Calculated properties

r2SCAN+rVV10 run on Ir(111) with one fcc-bound O atom per four top-layer Ir atoms (2×2 periodicity), surface Ir atom (bonded to 9 Ir, and to F of the adsorbate; 1.2 Å below the adsorbate-free surface's top heavy atom; one of 2 alike) beside reacted SF4 (split into F2OS (with O from the slab, on Ir) and 2 × F (on Ir)), 0.98 nm⁻² coverage (remark: other products may be lower) finished: shortest bond length Ir-Ir = 2.65 Å, longest bond length Ir-Ir = 2.76 Å, bond length Ir-F (to the adsorbate) = 1.93 Å